Computed values

rutile-type silica by DFT (LDA) (remark: doubtful: it includes the strain energy of another functional's geometry) → total energy with respect to the Pa$\bar{3}$ structure -350.6 meV per atom
tetragonal P (phosphorus) (space group P4$_2$/mnm) by r2SCAN+D3(BJ) → total energy with respect to the Pa$\bar{3}$ structure -331.8 meV per atom
carbon dioxide-III (space group Cmce) by HSE06+D3 → total energy with respect to the Pa$\bar{3}$ structure 7.18 meV per atom
monoclinic MoO$_2$ (molybdenum dioxide) (space group C2/m) by MACE-MPA-0 (machine-learned potential) → total energy with respect to the Pa$\bar{3}$ structure -26.08 meV per atom
CTe2 (space group P-3m1) by rSCAN (remark: doubtful: it includes the strain energy of another functional's geometry) → total energy with respect to the Pa$\bar{3}$ structure 328.8 meV per atom